B6As5Sb (space group Cm), +2% isotropic strain within the (001) plane
functional: GFN1-xTB (tight binding)
computed smallest direct gap: 1.247 eV

CoCr2SnO6 (space group R3)
functional: r2SCAN
formation energy: -1.97 eV per atom

Pb2CPNIBr (space group Pm)
functional: MACE-MPA-0 (machine-learned potential)
remark: without LO-TO splitting
highest zone-center phonon: 2012 cm⁻¹

ordered ReSSe0.5Te0.5 (space group Pm)
functional: HSE06
computed band gap: 0.00 eV

La2NiGaO6 (space group C2/m), moments aligned ferromagnetically
functional: r2SCAN
largest spin moment on one atom: 0.912 μB

CsRbCdFeH6 (space group P3m1)
functional: N12-SX
remark: doubtful
hole mass (harmonic mean over directions): 9.320 m_e

Ga3PAsSb (space group P3m1), in the Al3PAsSb lattice
functional: PBEsol
mean distance to the nearest neighbour: 2.451 Å
mean distance from the Ga site to its 4 nearest neighbours: 2.502 Å

Cu3Sb (space group Pm-3m)
functional: r2SCAN
formation energy: 0.10 eV per atom
measured: Cu3Sb (phase not stated): formation enthalpy = -2.5 kcal/mol, or -0.0271 eV/atom (298 K)